formula; space group; system; theory; remark; average DOS within approximately ±0.2 eV of the Fermi level [states/eV per atom]
tetragonal AgAu8; I4/mmm; under uniaxial strain of +1% in the [110] direction, other dimensions fixed; r²SCAN; doubtful; 0.239